Compound, Case, Theory, Remark, Result
a-In–Ga–Zn–O with cation ratio In:Ga:Zn = 2:1:1, "Zn atom (bonded to 3 O; to 4 O without the defect; 1.57 Å from the defect) at an O vacancy holding one H (charge -1; as H on metal; the missing O was bonded to 1 Ga and 2 Zn; nearest metals Zn at 1.6 Å, Ga at 1.6 Å, Zn at 2.2 Å, Zn at 2.6 Å and In at 3.3 Å)", r2SCAN, "not checked against measurements; a learned potential made the glass; the structure isn't a minimum in HSE06; it may ionize in a larger cell; metals trap two of the electrons, and in HSE06 such forms are almost never as stable as charge +1; without the cell's charged background, about 0.2 eV higher per unit of positive charge; with the core hole its sign may differ", "Zn 1s binding energy shift in the initial-state approximation, relative to the Zn mean in the pristine film 0.28 eV; initial-state contribution to the Zn 1s binding energy shift, referenced to the same atom with no defect present 0.74 eV"
gas-phase dissociation Rh(acac)(C2H4)2⁺ → Rh(C2H4)2⁺ + acac, acac: acetylacetonato, ωB97M-V//ωB97X-D3(BJ), not checked against measurements; a ground state's spin is unsure, ΔE_diss(0 K) 3.52 eV